First-principles data

We ran r2SCAN on zinc diffusion via vacancies in cubic niobium(IV) carbide (NbC) in Fm-3m, #225 (replacing niobium, with a niobium-site vacancy as its partner) and found that its Bader charge of Zn (in the lowest state) is 1.08 e, its magnetic moment of Zn (in the lowest state) is 0 μB, its relaxation volume (in the lowest state) is -3.6 Å³ and its shortest Zn-C distance (in the lowest state) is 2.25 Å.
We ran HSE06 ΔSCF on r2SCAN+rVV10 geometries on a surface O atom (bonded to 2 H and La; donating an H bond to O; 0.7 Å above the adsorbate-free surface's top heavy atom) beside reacted SiHCl3 (split into Cl2HSi (on O) and Cl (on La)) on hydroxyl-terminated hexagonal La2O3(0001) with a surface OH density of 10.0 nm⁻² (at a coverage of 0.83/nm²) (remark: its lab check passed, but had no case like this; one of several forms of this termination; the surface is metastable, as it has a lower form; other products may be lower; a little less sure, as it converged slowly) and found that its core-level O 1s binding energy (from the vacuum level of the adsorbate-free surface, calibrated to one measured line) is 536.13 eV.